Simulation summary

compound	system	theory	remark	result
grain-boundary F in fcc Cu, S11 (332)[1-10] symmetric tilt boundary	most stable interstitial site, one solute atom per 1.20 nm²	r2SCAN	this method missed its lab check	segregation energy from a substitutional site in bulk Cu (negative if bound) -0.75 eV
interfacial W at coincident Cu(111)/Ti(0001)	substituting on the most open Cu site, one solute atom per 0.66 nm², matched at 4:3 surface cells, rotated by 30°, Ti strained by -0.6% and -0.6%	r2SCAN	not checked against measurements; an idealized interface, with no sites tried inside the Ti	segregation energy from a substitutional site in bulk Cu (negative if bound) -0.85 eV
Ti impurity at the coincidence-matched Cu(111)/bilayer-graphene heterointerface	one solute atom per 0.66 nm², matched at 12:13 surface cells, rotated by 16.1°, graphene strained by -1.5% and -1.5%	RPBE+D4	not checked against measurements; an idealized interface, with no sites tried inside the graphene; its dispersion energy is unsure; its electronic state is unsure	segregation energy from a substitutional site in bulk Cu (negative if bound) (most stable site) -0.19 eV